DFT results

hexagonal intermetallic Th4U3Tc3 (space group P6_3mc, hexagonal), non-spin-polarized; r2SCAN; shear modulus 32.2 GPa; Young's modulus 85.7 GPa
β-BaCu4S3; HSE06; theoretical least direct gap 1.19 eV
2H-WSe2; r2SCAN+D4; step in the vacuum level across a free layer 0.00 eV
rhombohedral magnesium nickel cobalt oxide MgNiCo3O8 (space group R3m, rhombohedral); r2SCAN+U; density 5.01 g/cm³; energy above competing phases 78 meV/atom
hexagonal intermetallic Mn2RhBe3 (space group P6_3/mmc, hexagonal); r2SCAN; magnetic moment 0.00 μB per atom
MgTi4Pd4Al (space group P4/mmm); r2SCAN; density 7.14 g/cm³; cohesive energy 4.65 eV/atom; states at Fermi level 0.609 per eV per atom
orthorhombic barium yttrium indium selenide Ba2YInSe5 (space group Cmc2_1, orthorhombic); r2SCAN+rVV10; density 5.42 g/cm³; energy above competing phases -9 meV/atom; cohesive energy 4.71 eV/atom
monoclinic nickel tantalum selenide NiTa2Se7 (space group C2/m, monoclinic); r2SCAN; magnetic moment 0.00 μB per atom
cubic intermetallic V3Cr (space group Fm-3m, cubic); PBE; density 6.60 g/cm³; energy above competing phases 9 meV/atom; cohesive energy 5.10 eV/atom; states at Fermi level 1.44 per eV per atom
Ag5Fe3Al2S10 (space group Pm); r2SCAN; density 4.27 g/cm³
tetragonal potassium yttrium beryllium nitride KYBe4N4 (space group I4/mcm, tetragonal); r2SCAN+rVV10; shear modulus 59 GPa; Young's modulus 147 GPa
cubic intermetallic MoCo2Be20 (space group Fd-3m, cubic); r2SCAN; shear modulus 144 GPa; Young's modulus 327 GPa